Computed values

Fe(OH)$_3$·H$_2$O (Pc) was studied in r²SCAN+U+rVV10, where its density equals 2.79 g/cm³ and its energy above competing phases equals 41 meV/atom.